Calculated properties

With r2SCAN, we obtain for cubic HfNiPdGa (No. 216) a NN Hf–Ni separation of 2.69 Å, a NN Hf–Pd separation of 2.69 Å and a NN Ni–Ga separation of 2.69 Å.
With r2SCAN, we obtain for tetragonal V2Ni9Cu (No. 123) a NN V–Ni separation of 2.40 Å, a nearest-neighbour spacing d(Ni–Ni) of 2.46 Å and a NN Ni–Cu separation of 2.48 Å.
With r2SCAN+rVV10, we obtain for triclinic K2NpPuBr8 (No. 2) a NN Pu–Br separation of 2.81 Å, a NN Np–Br separation of 2.83 Å and a NN K–Br separation of 3.16 Å.
With r2SCAN+rVV10, we obtain for monoclinic C8H10O3 (No. 4) a NN H–O separation of 0.98 Å, a NN C–H separation of 1.08 Å, a NN C–O separation of 1.24 Å and a nearest-neighbour spacing d(C–C) of 1.35 Å.
With r2SCAN, we obtain for Ti3VS6 (P-31c) a NN Ti–S separation of 2.43 Å and a NN V–S separation of 2.45 Å.
Calculations on brannerite-type copper metavanadate (No. 12) with r2SCAN yield a NN V–O separation of 1.65 Å and a NN Cu–O separation of 1.87 Å.
Calculations on orthorhombic Ti3Pd2Al3 (No. 71) with r2SCAN yield a NN Pd–Al separation of 2.65 Å, a NN Ti–Pd separation of 2.71 Å, a nearest-neighbour spacing d(Ti–Ti) of 2.79 Å and a NN Ti–Al separation of 2.80 Å.
Calculations on cubic WMnRuAl (No. 216) with r2SCAN yield a NN Mn–Al separation of 2.59 Å, a NN Ru–Al separation of 2.59 Å and a NN W–Mn separation of 2.59 Å.